- Sb₈O₁₁ in Imm2, No. 44: an independent-particle absorption spectrum (r2SCAN, shifted to HSE06's gap) birefringence Δn at 589 nm 0.268, optical constant n at 589 nm 2.29, calculated absorption onset relative to the band gap 0.13 eV
- Rb2BiInBr6 in P-1: r2SCAN+rVV10, averaged at 300 K mean hole effective mass mh* 0.23 m0
- LiCaBO₃ (lithium calcium borate) in P6₃/m, No. 176: r2SCAN ΔE vs. competing phases 33 meV per atom
- RhCuH₂ in P4̄m2, No. 115: r2SCAN ΔHf 0.01 eV atom⁻¹
- YPt₂Al₂ in I4/mmm, No. 139, wavelength: 633, thickness: 10: PBE smallest principal plasma frequency ħω_p 5.04 eV, optical reflectance for 633 nm light 67 %, quasi-static Q_LSPR (−ε1/ε2) at 633 nm 0.95, L* value 81, CIE a* -1, b* value 21
- delafossite YCuO₂ in R3̄m, No. 166: r2SCAN ε∞ 4.63, frequency of the softest optical mode at the Brillouin-zone center 127 cm-1, frequency of the highest optical mode at the Γ point (LO–TO splitting included) 725 cm-1
- Ba3AgO4F in C2/m: r2SCAN+rVV10 ΔHf -2.25 eV atom⁻¹
- thortveitite-type indium pyrosilicate: r2SCAN ΔHf -2.51 eV atom⁻¹
- TaNbSe₂Cl₂ in Pmn2₁, No. 31: optB86b-vdW calculated band gap Eg 0.84 eV
- K₂HfAs₆O₁₂ in R3̄, No. 148: HSE06 calculated direct band gap 4.67 eV, calculated E_gap with SO coupling 4.50 eV
- ZnBe₂I₄Br₂ in P4₂/m, No. 84: r2SCAN+rVV10 calculated band gap Eg 3.98 eV
- LaPt₂Be₂C in I4/mmm, No. 139: phonons alone in r2SCAN, at 300 K mean free path of conduction electrons at room temperature with the r2SCAN meta-GGA 20.1 nm
- Li₇Ba₂Au in I4/mmm, No. 139: r2SCAN+rVV10 mass per unit volume 3.12 g/cm^3, ΔE vs. competing phases 12 meV per atom, energy of cohesion 2.11 eV atom⁻¹, electronic DOS g(EF) 0.49 per eV per atom
- RbK(IO3)2 in Pm: r2SCAN ΔHf -0.99 eV atom⁻¹
- Y₄N₂S₃ in C2/m, No. 12: r2SCAN cell volume per atom 21.2 Å³ per atom
- Dy₂Pt₄Ga₃ in Cmce, No. 64: PBEsol, quasi-harmonic to first order αL (directional mean, 300 K, PBEsol) 11.4 ppm/K, average linear thermal expansion coefficient from 300 to 1000 K calculated with PBEsol 11.7 ppm/K, average Grüneisen parameter at room temperature (PBEsol) 2.22, PBEsol temperature derivative of pressure at constant volume at room temperature 5.16 MPa/K